DFT results

Q: What does PBEsol+D3 give for the neutral point defect Li_i in LaOH in R-3m (24-atom cell)?
A: The theoretical largest energy gap near the Fermi level is 2.236 eV and the theoretical energy of the lowest unoccupied state relative to the highest occupied state is 0.116 eV.